First-principles data

Calculations on a dangling bond on an N atom bonded to three Ga, near SiO2/polar-Al0.25Ga0.75N interfaces (0.9 Å into the Al0.25Ga0.75N from interface 2, the N face, (000-1), of Al0.25Ga0.75N against SiO2, total charge 0, reaction: N-H + H′2 → N-H′ + HH′) with r2SCAN+rVV10 (remark: one path at one site in one model; not checked against measurements) yield an Ea (forward) of 2.48 eV, an activation energy of the reverse reaction of 2.48 eV and a reaction energy, ΔE of 0.00 eV.
With r2SCAN on r2SCAN+rVV10 geometries, we obtain for a surface Co atom (bonded to 9 Co, and to C of the adsorbate; level with the adsorbate-free surface's top heavy atom; one of 2 alike) beside intact adsorbed Mo(C6H6)2 on bare Co(0001) (coverage 1.19 per nm²) (remark: partly dissociated, with a bond stretched by over 18%) a Bader charge on Co in the ground state of 0.05 e, a Q_Bader of Co (final state, incl. core-hole charge) of -0.06 e, a local spin magnetic moment on Co in the ground state of 1.81 μB and a spin magnetic moment localised on the cobalt site with the core-level vacancy present of 0.46 μB.
Calculations on Rh_i in amorphous ZrSiO4 (total charge 0, sample mean over the set of cells) with DFT (r2SCAN) (remark: not checked against measurements; a learned potential made the glass) yield a diffusion barrier for 10 Å of travel starting at the global-minimum site of 1.40 eV.
With TASK on r2SCAN geometries, we obtain for the F-43m AlAs host with silicon incorporated at 3.12% of the arsenic lattice positions (6.8×10²⁰ cm⁻³) (periodically repeated neutral dopants, lattice constants fixed at the undoped r2SCAN values, no SOC) (remark: not checked against measurements) a shift of the lowest split CBM level upon doping of 0.014 eV, a spectral weight (split conduction band edge, lowest level) of 67 %, a doping-induced energy shift of the second level from the bottom of the split CB edge manifold of 0.073 eV and an unfolding weight of the second CBM sublevel in order of increasing energy of 33 %.
Calculations on the reaction Al(CH3)2Cl2* → Al(CH3)Cl2* + CH3* on Al/Ru-terminated RuAl(110) with rev-vdW-DF2 (remark: this method puts whole depositions too far uphill; a bond is so stretched that an adsorbate may be little more than its pieces) yield a reaction energy for separately adsorbed reactants and products of -0.50 eV.
With DFT (r2SCAN), we obtain for C_Si at the coincidence-site interface between C54 TiSi2(001) and Ru(0001) (most stable site, one solute atom per 0.79 nm², matched at 1:3 surface cells, rotated by 29.9°, Ru strained by 2% and 1.4%, with a the shortest axis and c the longest) (remark: an idealized interface, with no sites tried inside the Ru) a nearest Si neighbor distance of the C solute of 1.91 Å, a nearest Ti neighbor distance of the C solute of 2.05 Å, a nearest Ru neighbor distance of the C solute of 2.09 Å, an atoms-in-molecules (AIM) charge of the C solute atom of -1.77 e and a Voronoi volume VV of solute C of 12.0 Å³.
Calculations on the tantalum silicide TaSi2 in P6222 (C40 structure, uniaxial tension along [10-10], all other stress components relaxed) with RPBE yield a true stress at 15% tensile strain of 22.8 GPa, a true stress at 17.5% tensile strain of 22.5 GPa and a true stress at 20% tensile strain of 21.0 GPa.
With LDA on r2SCAN+rVV10 geometries, we obtain for a free-standing (111) film of 6 cation layers cut from polar orthorhombic (Pca21) Hf0.5Zr0.5O2 (polar axis c, Hf and Zr in alternate planes, with 1 × (OH⁻ added on the positive face and H⁺ added on the negative face), doped with 2 Y for Hf and 1 O vacancy per 45 Å² cell, dopants in the outermost cation layer at the polarization's negative face) (remark: not checked against measurements; includes a lasting rearrangement of the host) a solution energy with chemical potentials set by bixbyite-type Y2O3 and m-HfO2 of -0.523 eV per Y.
With hybrid DFT (HSE06), we obtain for O on N's site with added H near the interface of Al2SiO5 on GaN(0001) (4.1 Å into the GaN from interface 1, the Ga face, (0001), of GaN against Al2SiO5) (remark: one site in one model; its depth differs with its charge; this method missed its lab check) a +2/0 trap level above the GaN valence band edge of 2.43 eV.
With transition-state theory on HSE06-D3(BJ)//r2SCAN+rVV10, we obtain for the etch step NF3(g) → 2 F (each on 1 Al) + NF (on 2 Al and 2 O), with the surface's Al-O formed, and Al-O parted (NF3 breaking its N-F bond) on amorphous-phase Al2O3 with a clean, unfunctionalized surface (1.11 nm² supercell) (remark: not checked against measurements; one patch of a glass that a learned potential made) a log₁₀ of the barrier-crossing rate (s⁻¹ per free site) from the gas phase at 25 °C and 1 Torr of 1.6, a log₁₀ of the barrier-crossing rate (s⁻¹ per free site) from the gas phase at 250 °C and 1 Torr of 1.5, a log₁₀ of the barrier-crossing rate (s⁻¹ per free site) from the gas phase at 600 °C and 1 Torr of 1.7, a common logarithm of the rate coefficient in s⁻¹ for crossing the barrier from the adsorbed state at 25 °C of 6.8, a common logarithm of the rate coefficient in s⁻¹ for crossing the barrier from the adsorbed state at 250 °C of 9.2 and a common logarithm of the rate coefficient in s⁻¹ for crossing the barrier from the adsorbed state at 600 °C of 10.5.
Calculations on the reaction O-SnI3* + H2O → O-SnI2(OH)* + HI (co-reactant's ligand exchange; following O-H* + SnI4 → O-SnI3* + HI; the grafted Sn is bonded to two O of the surface; one surface proton has also moved) on hydroxylated wurtzite ZnO(0001), with 5.6 bridging OH per nm² (1.08 nm² cell) with rev-vdW-DF2//r2SCAN+rVV10 (remark: not checked against measurements; other bonds change too; the polar slab has an unscreened field) yield an energy of reaction between isolated reactants and isolated products of 1.22 eV, an E(adsorbed products) − E(separated reactants), before desorption of 0.82 eV and a ΔE_des of the gaseous product of 0.40 eV.
Calculations on the ligand transfer F* + AlCl(CH3)2 → Cl* + AlF(CH3)2, which hands Cl to a top Al atom (originally bonded to 5 F; already with 2 Cl in place of as many F) on α-AlF3(01-12) at its fivefold site (1.92 nm² cell) with ωB97M-V//r2SCAN+rVV10 (remark: not checked against measurements; other bonds change too) yield an energy of the adsorbed products relative to the separated reactants, before desorption of -0.99 eV.
Calculations on 4-layer GaS with stacking sequence AbbA-BccB-CaaC-BccB (site letters run upward through the stack, cations lowercase and anions uppercase) with rev-vdW-DF2 (remark: not checked against measurements) yield a lattice constant set equal to that of the freestanding monolayer of 3.600 Å, a potential step (top vacuum minus bottom vacuum) of -17.0 mV and a 2D sheet polarization normal to the plane (positive toward the top) of -0.151 pC/m.
With binary-encounter-Bethe (BEB) theory on Hartree-Fock orbitals with an ωB97M-V threshold, we obtain for gaseous VO(OiPr) (name: isopropoxooxovanadium) (remark: not checked against measurements; its ionization threshold is unsure) an electron-impact TICS at 10 eV of 0.123 Å² and an electron-impact TICS at 12 eV of 0.383 Å².
Calculations on CH3 adsorbed on the MeCp-precovered Rh(111) surface (1.9 MeCp/nm²) (1.57 nm² surface supercell) with rev-vdW-DF2 (remark: this method missed its lab check on clean surfaces; the clean surface's cell may differ in width) yield an E_ads − E_ads(clean surface), positive if weaker of 0.14 eV.
With ωB97M-V//ωB97X-D3(BJ), we obtain for the gas-phase dissociative electron attachment e⁻ + Nb(O)HEt2 → NbHEt2 + O⁻ (remark: not checked against measurements; unsure, as CCSD(T) disagrees) a thermochemical onset at 0 K of 6.17 eV.
With LAK on r2SCAN geometries, we obtain for a Zn atom (bonded to 4 O at 1.92 to 2.09 Å) in amorphous In-Zn-O with In:Zn = 2:1 (defect-free, melt-quenched sample 4) (remark: such values missed their lab check; a learned potential made the glass) a ⁶⁷Zn quadrupole coupling C_Q (eQV_zz/h) of 32.6 MHz.
Calculations on the reactant complex of the gas-phase abstraction Al(CH3CH(CH3)O)(CH3)2 + F → Al(CH3CH(CH2)O)(CH3)2 + HF (spin doublet) with r2SCAN-D4//ωB97X-D3(BJ) (remark: not checked against measurements) yield a ΔH_298 with respect to the isolated reactants of -369.3 kJ mol⁻¹.
Calculations on the complex formed by a F substitutional on O and a Mg substitutional on Ti in tetragonal SrTiO3 in I4/mcm (charge 0, spin 1/2, on the O site with 4 Sr and 2 Ti at a mean 2.49 Å, about C1 symmetry, nucleus: O with 1 Ti at 1.84 Å, 1 Mg at 2.01 Å and 4 Sr at 2.72 to 2.85 Å, 2.78 Å from the atom with the most spin) with r2SCAN on HSE06 geometries (remark: this charge is never the stable one; some of the distortion may be the host's own) yield an oxygen-17 quadrupole coupling constant (QCC) of -1.31 MHz and a N↑ − N↓ in the atom's Voronoi cell of 0.064 electrons.
With HSE06 on r2SCAN geometries, we obtain for an O atom (neighbours Zn at 1.98 Å (which has 4 O), In at 2.09 Å (5 O), In at 2.15 Å (5 O), In at 2.43 Å (5 O); 2.58 Å from the defect) at interstitial H (charge -1; as H on metal; nearest metals Zn at 1.8 Å, In at 1.8 Å, In at 2.7 Å, Zn at 3.3 Å and Zn at 3.3 Å) in a-InGaZnO (In:Ga:Zn = 3:2:1) (remark: such values missed their lab check; a learned potential made the glass; usually not the lowest form at this charge) a ¹⁷O quadrupolar coupling constant C_Q of 1.70 MHz and an EFG tensor asymmetry of 0.28.
With RPBE, we obtain for Zn diffusion along the Cu Σ5(001) twist GB (fcc) (remark: the same calculation in r2SCAN missed its lab check) an energy of substitutional Zn above the most favourable Zn configuration there of 0.00 eV, an energy of the Zn–vacancy pair on the Cu lattice sites above the Zn ground-state configuration there of 0.45 eV and an energy difference between the Zn interstitial or interstitialcy and the most stable state of Zn there of 0.56 eV.
With DFT (r2SCAN), we obtain for an In atom (with a share of the trapped electrons; neighbours O at 2.15, 2.21, 2.34 and 2.45 Å; nearest metal Ga at 3.07 Å; 3.48 Å from the defect) at an O vacancy holding one H (charge -1; as H on metal; the missing O was bonded to 2 In and 1 Ga; nearest metals Ga at 1.8 Å, In at 2.0 Å, In at 2.4 Å, In at 3.4 Å and In at 3.5 Å) in amorphous In-Ga-O with In:Ga = 2:1 (remark: a learned potential made the glass; it may ionize in a larger cell; metals trap two of the electrons, and in HSE06 such forms are almost never as stable as charge +1; includes a lasting rearrangement of the glass) an excess s-electron population in the atomic sphere over that of the same atom in the absence of the defect of 0.22.
With DD-RSH-CAM, we obtain for vanadium (V, which isn't a vacancy) on Sb's site in stibnite Sb2S3 in Pnma (on the 4c site with 5 S neighbours at a mean 2.70 Å) (remark: a charge may not be stable; a further charge may be stable; this method missed its lab check) a minimum stable charge state of -3 e.
Calculations on a single H trapped in an O vacancy in amorphous In2O3 (150-atom models) (EF at the CBM, chemical potentials referenced to ½O2 and ½H2) with hybrid DFT (HSE06) (remark: a learned potential made the glass; not checked against measurements; some of its traps are shallow in r2SCAN, and may ionise in a larger cell) yield a standard deviation of the defect formation energy across sites (q = -1) of 0.90 eV.